Compound  Space group  Case  Method  Result
cubic ZnSbAs  P2<sub>1</sub>3  external pressure of 1 GPa  TPSS  electronic density of states near the Fermi level (within about 0.4 eV) 0.518 states/eV per atom
tetragonal UNi<sub>2</sub>Ge<sub>2</sub>  I4/mmm  (100)-plane biaxial strain: +3%  PBEsol+SOC  net magnetization 0.00 μB per atom